r2SCAN ΔSCF on r2SCAN+rVV10 geometries predicts that a surface P atom (bonded to 3 In, and to O of the adsorbate; 0.2 Å below the adsorbate-free surface's top heavy atom; one of 2 alike) beside intact adsorbed RuO4 on bare (110) face of InP (surface coverage 0.68 nm⁻²) (remark: its lab check passed, but had no case like this; partly dissociated, with a bond stretched by over 18%; at best metastable, as a reacted form is lower) has a binding energy Eb of the phosphorus 2p3/2 level with respect to the vacuum level of the surface without adsorbates (calibrated to one measured line) of 134.69 eV, a XPS chemical shift of P 2p3/2 from the substrate component of 1.37 eV, an initial-state P 2p3/2 chemical shift referenced to the substrate signal of 1.03 eV and a relaxation contribution to the P 2p3/2 chemical shift with respect to the substrate peak of 0.34 eV.

HSE06 ΔSCF on r2SCAN+rVV10 geometries gives a P atom (bonded to 3 H, and to Si of the surface) of intact adsorbed PH3 on pristine Si0.5Ge0.5(100) with buckled dimers in a p(2×2) arrangement (surface coverage 0.82 nm⁻²) (remark: its lab check passed, but had no case like this; one random arrangement of the alloy) a binding energy Eb of the phosphorus 2p3/2 level with respect to the vacuum level of the surface without adsorbates (calibrated to one measured line) of 136.84 eV.

PBEsol ΔSCF on HSE06 geometries predicts that an added P atom (bonded to 3 Si at 2.22 to 2.28 Å; 3.9 Å into the Si from the interface) at P on Si's site with added H (charge 0; 3.2 Å into the Si from the interface) in a stack of Si(001)–SiO2 interface (remark: atoms' shifts narrowly missed their lab check; one small model of the interface) has a P 2p3/2 BE (vs. Si VBM, calibrated to one measured peak) of 128.70 eV.

PBEsol ΔSCF on r2SCAN+rVV10 geometries gives a P atom (bonded to 3 H, and to Hf of the surface) of intact adsorbed PH3 on HfO2(-111) (monoclinic, fluorinated, F coverage 18.3 nm⁻²) (surface coverage 0.76 nm⁻²) (remark: its lab check passed, but had no case like this; the surface is metastable, as it has a lower form; a bond of the surface opens) a binding energy Eb of the phosphorus 2p3/2 level with respect to the vacuum level of the surface without adsorbates (calibrated to one measured line) of 137.39 eV.